Calculated properties

At the DFT-r2SCAN level, a neutral vacant Cr site (next to 4 Cr and 4 V) in V-Cr compound VCr3 (space group Cmcm, No. 63) (32-atom cell) shows a DOS within ~0.4 eV of EF of 0.702 states/eV per atom. According to rVV10, Sb substituting for Te (site 4 of 5) in Pt5S2Se3Te5 (space group P3m1) (1 in 15) has a DOS within ~0.4 eV of EF of 0.348 states/eV per atom. According to DFT-PBEsol, PtPdGe4 (space group R-3m) has a DOS within ~0.4 eV of EF of 0.413 states/eV per atom. According to WC, Zr substituting for Ta in TaAu5 (space group Amm2) (1 in 6) has a DOS within ~0.4 eV of EF of 0.502 states/eV per atom. According to DFT-r2SCAN, a neutral vacant W site in Nb-V-W compound NbVW (space group Imma, No. 74) (36-atom cell) has a DOS within ~0.4 eV of EF of 0.687 states/eV per atom. At the DFT-r2SCAN level, Co on the Pt site (site 4 of 5) in Pt-Cu compound Pt5Cu3 (space group P1, No. 1) (1 in 15) shows a DOS within ~0.4 eV of EF of 0.770 states/eV per atom, a spin polarization near EF of -5.51 %, a total spin moment per cell of 3.08 Bohr magnetons and a maximum local spin moment of 2.253 Bohr magnetons. According to DFT (LDA), S on the C site in UB2C (space group R-3m, No. 166) (1 in 6) has a DOS within ~0.4 eV of EF of 1.104 states/eV per atom, a spin polarization near EF of 21.13 %, a total spin moment per cell of 6.606 Bohr magnetons and a maximum local spin moment of 1.125 Bohr magnetons. At the DFT-PBEsol level, a neutral vacant O site in Zr4C2NO (space group R-3m, No. 166) (32-atom cell) shows a DOS within ~0.4 eV of EF of 0.306 states/eV per atom. At the DFT-r2SCAN level, a neutral vacant Bi site in palladium gold bismuth antimonide Pd3AuBi2Sb6 (space group R-3, No. 148) (48-atom cell) shows a DOS within ~0.4 eV of EF of 0.401 states/eV per atom. At the r2SCAN+SOC level, the hafnium niobium titanium carbide HfNbTi2C4 (space group P-1, No. 2) shows a DOS within ~0.4 eV of EF of 0.222 states/eV per atom. At the r2SCAN+D3(BJ)-ATM level, MoTiCN (space group P63mc, No. 186) shows a DOS within ~0.4 eV of EF of 0.401 states/eV per atom, a spin polarization near EF of -7.08 % and a maximum local spin moment of 0.510 Bohr magnetons. At the DFT-HSE06 level, a neutral Se-on-W antisite (site 1 of 2) in W2Ta2S3Se5 (space group P3m1, No. 156) (48-atom cell) shows a DOS within ~0.4 eV of EF of 0.320 states/eV per atom. At the HISS level, Pt4Pd3Al (space group C2/m) shows a DOS within ~0.4 eV of EF of 0.653 states/eV per atom. According to TM, Sb on the Ge site in barium gold aluminum germanide BaAuAl2Ge (space group I4mm, No. 107) (1 in 5) has a DOS within ~0.4 eV of EF of 0.332 states/eV per atom. According to r2SCAN-L, a neutral vacant Zn site in hafnium zinc carbide Hf2ZnC (space group R-3m, No. 166) (28-atom cell) has a DOS within ~0.4 eV of EF of 0.415 states/eV per atom. At the DFT-r2SCAN level, a neutral vacant Pd site (9-fold site) in Ca-Pd-Al compound CaPd4Al6 (space group P-6m2, No. 187) (33-atom cell) shows a DOS within ~0.4 eV of EF of 0.328 states/eV per atom. According to r2SCAN+D3(BJ), the titanium niobium sulfide TiNb3S8 (space group P-3m1, No. 164) has a DOS within ~0.4 eV of EF of 0.494 states/eV per atom and a mixing energy relative to TiS2 and NbS2 in the P-3m1 structure of 1.449 meV atom⁻¹. At the DFT-PBEsol level, Zn on the Al site in scandium aluminum oxide Sc3AlO (space group Pm-3m, No. 221) (1 in 8) shows a DOS within ~0.4 eV of EF of 0.612 states/eV per atom. At the DFT-r2SCAN level, a neutral vacant Al site (next to 9 Al, 1 Fe and 1 Mn) in Mn-Fe-Al compound MnFeAl12 (space group Amm2, No. 38) (28-atom cell) shows a DOS within ~0.4 eV of EF of 0.347 states/eV per atom. According to DFT-PBEsol, B on the Al site in CsCl-type AlCo (3.12% B) (remark: doubtful: the k-mesh, or the interpolation on it, may be too coarse) has a DOS within ~0.4 eV of EF of 0.488 states/eV per atom. According to DFT-r2SCAN, the Pd-Pt-Ni-Sn compound PdPt3Ni4Sn8 (space group I4mm, No. 107) has a DOS within ~0.4 eV of EF of 0.361 states/eV per atom. At the DFT-HSE06 level, the Ba-Zn-Al compound Ba2Zn7Al (space group P-4m2, No. 115) shows a DOS within ~0.4 eV of EF of 0.545 states/eV per atom. At the BEEF-vdW level, Ga on the Zn site (site 1 of 2) in La-Zn compound La5Zn3 (space group P4/mmm, No. 123) (1 in 12) shows a DOS within ~0.4 eV of EF of 1.157 states/eV per atom. According to r2SCAN+rVV10, the Cr-Ir compound CrIr3 (space group Pm-3m, No. 221) has a DOS within ~0.4 eV of EF of 0.686 states/eV per atom, a spin polarization near EF of 35.87 % and a maximum local spin moment of 2.373 Bohr magnetons.